{"formula": "amorphous InGaZnO4 (cooled at 3 K/ps)", "case": "In atom (bonded to 5 O; to 6 O without the defect; 2.42 Å from the defect) at an O vacancy (charge 0; the missing O was bonded to 2 In and 1 Ga; nearest metals Ga at 1.5 Å, In at 1.8 Å, In at 2.4 Å, Zn at 3.2 Å and Zn at 3.2 Å)", "xc": "DFT-r2SCAN", "remark": "not checked against measurements; a learned potential made the glass; with the core hole its sign may differ", "initial-state contribution to the In 1s binding energy shift from the average over In atoms in the defect-free film [eV]": 0.41, "initial-state In 1s core-level shift (CLS) from the same atom's binding energy in the pristine structure [eV]": 0.31}
{"formula": "Si(111):H (1 H per top Si)", "case": "etch step (*Si)3SiH + I(g) → (*Si)3Si• + HI(g) (I• taking H), A_cell = 1.15 nm²", "xc": "HSE06-D3(BJ)//r2SCAN+rVV10 with a ωB97M-V cluster correction", "remark": "not checked against measurements; without the halogen atom's spin-orbit coupling", "adsorption energy E_ads before reaction (negative = exothermic) [eV]": -0.27, "reaction energy from separated reactants to separated products [eV]": 0.25}
{"formula": "a 4-atom Au cluster on Cu(100)", "case": "unreacted with the surface", "xc": "RPBE", "remark": "the same calculation in r2SCAN+rVV10 missed its lab check; a larger cell may hold a lower, longer shape", "energy of the heaped or upright form less the flat-lying form [eV]": 0.75}
{"formula": "TiSi₂", "sg": "Fddd", "case": "freestanding 0.81-nm-diameter nanowire oriented along the [010] direction, axes chosen so that a < b < c, 30-atom Ti₁₀Si₂₀ repeat unit", "xc": "DFT-r2SCAN", "remark": "partly reconstructed from the ideal cut; magnetic here, unlike the bulk, perhaps spuriously; functionals differ widely on its moments", "maximum atomic magnetic moment [μB]": 0.66, "algebraically smallest magnetic moment on any atom (largest moment defined as positive) [μB]": -0.06, "summed site magnetic moments Σm_i per 30-atom cell [μB]": 1.60}